Au in Fm3̄m, #225, stretched along [100], otherwise unconstrained by r2SCAN → length of the most stretched Au–Au bond at 0% tensile strain 2.917 Å, length of the most stretched Au–Au bond at 1% tensile strain 2.925 Å, length of the most stretched Au–Au bond at 2.5% tensile strain 2.937 Å, length of the most stretched Au–Au bond at 5% tensile strain 2.961 Å, length of the most stretched Au–Au bond at 7.5% tensile strain 2.987 Å